Calculated properties

- monoclinic Ni$_3$PtSi$_4$(001) slab (P2$_1$/m), 11.3 Å thin film: r2SCAN+rVV10 surface energy 2.16 J/m²
- In2GaAlSe6 (C2/c), (001) surface, 5.3 Å film: LDA (remark: doubtful: it includes the strain energy of another functional's geometry) surface energy 0.22 J/m²
- orthorhombic zirconium oxide(110) slab (Pca2$_1$), 7.3 Å thin film: HSE06 surface energy 1.46 J/m² [observed: ZrO2 (monoclinic, P21/c): mean surface energy = 1.9 J/m² (surface enthalpy, derived from experimental data)]
- orthorhombic MgNiSi(110) slab (Pnma), 10.1 Å thin film: MS-B86bl (remark: doubtful: it includes the strain energy of another functional's geometry) surface energy 1.70 J/m²
- HgZnTe2 (Pmn21), (100) surface, 6.6 Å film: r2SCAN surface energy 0.23 J/m²
- Zr3N2 (R3m), (11-20) surface, 4.8 Å film: r2SCAN+SOC (remark: doubtful: it includes the strain energy of another functional's geometry) surface energy 2.22 J/m²
- hexagonal CePPd(11$\bar{2}$0) slab (P6$_3$/mmc), 6.2 Å thin film: PET-OMat-S (machine-learned potential) surface energy 1.11 J/m²
- tetragonal HfN$_5$Nb$_4$(100) slab (I4/m), 14.1 Å thin film: PBEsol surface energy 1.95 J/m²
- trigonal HfMoN$_4$Ti$_2$(11$\bar{2}$0) slab (P$\bar{3}$m1), 7.3 Å thin film: PBEsol surface energy 2.46 J/m²
- trigonal Cu$_2$IrMg$_3$(10$\bar{1}$0) slab (P$\bar{3}$m1), 3.8 Å thin film: SevenNet-l3i5 (machine-learned potential) surface energy 1.08 J/m²
- cubic manganese(II) hexafluorotitanate(001) slab (Fm$\bar{3}$m), 15.8 Å thin film: MACE-MPA-0 (machine-learned potential) surface energy 0.33 J/m²
- hexagonal Sn$_3$SrTi(11$\bar{2}$0) slab (P6$_3$/mmc), 3.5 Å thin film: vdW-DF-cx (remark: doubtful: it includes the strain energy of another functional's geometry) surface energy 1.26 J/m²
- tetragonal Ta$_5$W$_4$(110) slab (I4/mmm), 20.5 Å thin film: HISS (remark: doubtful: it includes the strain energy of another functional's geometry) surface energy 3.21 J/m²
- trigonal Br$_6$CsGeSc(11$\bar{2}$0) slab (P312), 14.0 Å thin film: r2SCAN surface energy 0.11 J/m²
- orthorhombic AsIn$_2$P(100) slab (Pca2$_1$), 10.9 Å thin film: HISS (remark: doubtful: it includes the strain energy of another functional's geometry) surface energy 0.53 J/m²
- orthorhombic RuV$_2$(010) slab (Cmcm), 12.6 Å thin film: PBEsol surface energy 2.67 J/m²